Computed values

Formula & Space group & Case & Theory & Result \\
\hline
NbFeIrNi & Pmmm & Pt substituting for Ni, 1 in 8 & DFT (r2SCAN) & substitution energy -0.58 eV \\
GaScO$_3$ & P6$_3$/mmc & - & hybrid DFT (HSE06) & a-axis length 3.284 Å; c-axis lattice parameter 11.76 Å; ρ$_{calc}$ 4.920 g/cm3; average nearest-neighbor distance ⟨d$_{NN}$⟩ 1.967 Å; average nearest-neighbor distance around Sc (CN = 6) 2.137 Å \\
SrCaAg & C2/m & (110) surface, 12.1 Å film & TM & DOS within ~0.2 eV of E$_F$ 0.823 states/eV per atom \\
CrLiRbO$_4$ & P6$_3$ & $\mathrm{S_{O}}$ center (5-fold site), 1 in 24 & DFT (PBEsol) & substitution energy 2.58 eV \\